Computed values

r2SCAN+D3(BJ)-ATM predicts that SnSi3O8 (space group Immm) has a lowest zone-center optical phonon frequency (negative if imaginary) of 64.73 cm^-1. DFT-LDA gives MgSbBiS (space group P4/nmm) (at 3 GPa) a theoretical band gap E_g of 0.00 eV. GGA-PBE predicts that IrCoCu2Al4 (space group Cmm2) (+2.25% uniaxial strain along [010]) has a theoretical band gap E_g of 0.00 eV. RPBE predicts that CsCl-type RuSi (space group Pm-3m) (remark: without LO-TO splitting) has a maximum zone-center phonon frequency (no LO-TO splitting) of 216 cm^-1. CHGNet 0.3.0 (machine-learned potential) predicts that AuCuSn2 (space group P3m1) (-2.4% biaxial strain in the (0001) plane) has an energy relative to the unstrained structure of 4.123 meV atom⁻¹ and a mean in-plane stress (negative in compression) of -1.189 GPa. r²SCAN gives Hg2ZnTe3 (space group C2) ((100) plane strained biaxially by +1%) a volume of 31.3 Å^3/atom. r2SCAN+D3(BJ) predicts that PaOBr3 (space group C2/m) has a lowest zone-center optical phonon frequency (negative if imaginary) of 24.83 cm^-1. GGA-PBEsol gives Zr2TiNiSi4 (space group Pm) ((010) plane strained biaxially by -3%) a distance from Ti to its farthest first-shell neighbor of 2.773 Å and a strain along the (010) plane normal of 2.817 %. In the lab, PbSe (Fm-3m) shows a formation enthalpy of -99.997 kJ/mol. DFT-LDA gives PbSe (space group Pm-3m) a formation enthalpy of -0.33 eV/atom. GGA-PBEsol gives K4BiNbCl12 (space group R-3m) (remark: doubtful) a directional harmonic mean hole mass ⟨1/m_h*⟩⁻¹ of 2.506 m_0. GW (G0W0@PBE) gives Y2PF3 (space group Cmmm) (P = 6 GPa) a theoretical band gap E_g of 2.42 eV. GGA-PBEsol predicts that Ge2SiN4 (space group Cc) ((100) plane strained biaxially by -1.5%) has a volume of 10.5 Å^3/atom. r²SCAN predicts that Ba2Ni5Ge4 (space group C2/m) ((010) plane strained biaxially by -1.6%) has a volume of 18.7 Å^3/atom. PBE+D3(BJ) predicts that WMoSe2Te2 (space group P-6m2) has a bulk modulus K of 54 GPa. MACE-MPA-0 (machine-learned potential) predicts that V2MnCoP2 (space group R3m) has a formation enthalpy of -0.46 eV/atom. PBEsol+SOC gives W2NbMoGe2Si6 (space group Pm) ((001) plane strained biaxially by +2%) a N(E) within ~0.4 eV of E_F of 0.242 states/eV per atom.